PET-OMat-S (machine-learned potential) run on CaMg2P2 (space group P-3m1) (remark: without LO-TO splitting) finished: ω_max(Γ) = 317 1/cm
DFT (PBEsol) run on Ti2VCN2 (space group I4/mmm) finished: intrinsic resistivity at 300 K = 24.7 micro-ohm cm